compound & space group & functional & result \\
\hline
ZnTa$_{2}$O$_{6}$ & No. 5 & PET-OMat-S (machine-learned potential) & G$_{Hill}$ 50.53 GPa; VRH Young's modulus 129.6 GPa; highest Γ-point phonon frequency of the simulation cell 858.7 cm^-1; ν (Hill average) 0.282; polycrystalline longitudinal elastic wave velocity v$_{l}$ 4.721 km s⁻¹; aggregate shear-wave velocity V$_{S}$ 2.601 km s⁻¹ \\
Mg2Hg4S2Te3Se & P1 & DFT-HSE06 & G$_{Hill}$ 16.08 GPa; VRH Young's modulus 43.15 GPa; enthalpy of mixing ΔH$_{mix}$ from the Cm end members MgHg$_{2}$STe$_{2}$ and MgHg$_{2}$SSe$_{2}$ -2.317 meV per atom; ν (Hill average) 0.341; polycrystalline longitudinal elastic wave velocity v$_{l}$ 3.249 km s⁻¹; aggregate shear-wave velocity V$_{S}$ 1.595 km s⁻¹ \\
In3Ga2AsSb4 & Imm2 & MACE-MPA-0+D3(BJ) (machine-learned potential) & G$_{Hill}$ 20.52 GPa; VRH Young's modulus 54.20 GPa; ν (Hill average) 0.321; hardness (Vickers, empirical estimate) 3.098 GPa; polycrystalline longitudinal elastic wave velocity v$_{l}$ 3.728 km s⁻¹; aggregate shear-wave velocity V$_{S}$ 1.916 km s⁻¹ \\
Rh$_{7}$In$_{3}$ & No. 12 & PET-OMat-S (machine-learned potential) & G$_{Hill}$ 68.34 GPa; VRH Young's modulus 181.2 GPa; ν (Hill average) 0.326; polycrystalline longitudinal elastic wave velocity v$_{l}$ 4.867 km s⁻¹; aggregate shear-wave velocity V$_{S}$ 2.476 km s⁻¹; θ$_{D}$^el 328.8 K \\
Ta$_{4}$Nb$_{4}$Mo & No. 139 & PET-OMAD-S (machine-learned potential) & G$_{Hill}$ 33.10 GPa; VRH Young's modulus 93.18 GPa; elastic tensor component C$_{11}$ 227.6 GPa; elastic tensor component C$_{12}$ 137.7 GPa; elastic tensor component C$_{13}$ 137.5 GPa; elastic tensor component C$_{33}$ 231.5 GPa \\
Cs$_{2}$K$_{2}$Mg$_{4}$SbAs$_{3}$ & No. 107 & PET-MAD-S 1.6 (machine-learned potential) & G$_{Hill}$ 15.13 GPa; VRH Young's modulus 36.45 GPa; highest Γ-point phonon frequency of the simulation cell 316.6 cm^-1; enthalpy of mixing ΔH$_{mix}$ from the P4mm end members CsKMg$_{2}$Sb$_{2}$ and CsKMg$_{2}$As$_{2}$ 11.72 meV per atom; ν (Hill average) 0.205; polycrystalline longitudinal elastic wave velocity v$_{l}$ 3.389 km s⁻¹ \\
Na$_{4}$Lu$_{4}$Se$_{5}$S$_{3}$ & No. 8 & PET-OMAD-S (machine-learned potential) & G$_{Hill}$ 25.56 GPa; VRH Young's modulus 63.56 GPa; highest Γ-point phonon frequency of the simulation cell 247.3 cm^-1; enthalpy of mixing ΔH$_{mix}$ from the R$\bar{3}$m end members NaLuSe$_{2}$ and NaLuS$_{2}$ 2.917 meV per atom; ν (Hill average) 0.244; polycrystalline longitudinal elastic wave velocity v$_{l}$ 3.622 km s⁻¹ \\
PbNbF$_{6}$ & No. 225 & PET-MAD-S 1.6 (machine-learned potential) & G$_{Hill}$ 10.98 GPa; VRH Young's modulus 30.83 GPa; elastic tensor component C$_{11}$ 124.2 GPa; elastic tensor component C$_{12}$ 18.03 GPa; elastic tensor component C$_{44}$ 0.32 GPa; ν (Hill average) 0.404 \\